Q: What does r2SCAN give for the (110) surface of YSc₂InN₄ (Imma) (4.6 Å film)?
A: The mean nearest-neighbour distance is 2.202 Å, the slab thickness d between the centres of the outermost atoms is 2.519 Å and the min. internuclear distance is 2.119 Å.

Task: estimate the r2SCAN result for a Ti_{Zr} center in Ruddlesden-Popper Ba₂ZrO₄ (1 in 5).
Answer: ΔE_sub 0.84 eV

Q: What does PBEsol give for Li2RuSnO6 (Pnn2) (remark: without LO-TO splitting)?
A: The ω_max(Γ) is 704 cm-1.

Task: estimate the HSEsol result for a neutral Mn_{Au} center (site 2 of 3) in MnAu₇ (I4/mmm) (32-atom cell).
Answer: average DOS within approximately ±0.4 eV of the Fermi level 0.256 states/eV per atom, spin polarization around the Fermi energy 2.34 %, M_tot per cell 4.436 Bohr magnetons and maximum site-projected spin moment 4.619 Bohr magnetons

Q: What does r2SCAN give for an Au_{W} center in WRh₃ (P6₃/mmc) (1 in 6)?
A: The unit-cell parameter a is 5.470 Å, the c lattice constant is 4.369 Å, the average distance from the dopant site to its 12 nearest neighbors is 2.759 Å and the ΔV_atom/V_atom is 0.791 %.

Task: estimate the HSE06 result for Pt substituting for Ti in rock-salt TiN (Fm-3m) (1 in 27).
Answer: average DOS within approximately ±0.4 eV of the Fermi level 0.282 states/eV per atom

Task: estimate the HSE12 result for the (101) surface of V2Sn (I4/mmm) (15.2 Å film) (remark: doubtful: it includes the strain energy of another functional's geometry).
Answer: specific surface energy 1.95 J/m2

Q: What does PBEsol+DMFT give for WMo₂CrN₄ (P3m1)?
A: The largest long-lived d-shell local moment in the paramagnetic state is 0.811 Bohr magnetons and the largest instantaneous d-shell magnetic moment is 2.077 Bohr magnetons.

Task: estimate the PBEsol result for RbLiSnCl6 (P312) (remark: doubtful).
Answer: directionally averaged hole effective mass (harmonic mean) 5.495 m₀

Task: estimate the r2SCAN result for a C_{P} center (next to 6 Ti) in HfTi₃As₂P₂ (P3m1) (1 in 8).
Answer: ΔE_sub 1.38 eV

Q: What does PBEsol give for the (110) surface of LaTa2Fe3 (P4/mmm) (10.7 Å film)?
A: The calculated electronic band gap is 0.00 eV.

Q: What does PET-OMat-S+D3(BJ) (machine-learned potential) give for a neutral Cuᵢ center in CuN₃C₃H₄Cl (P-1) (24-atom cell, from the pure elements)?
A: The E_f is 1.59 eV.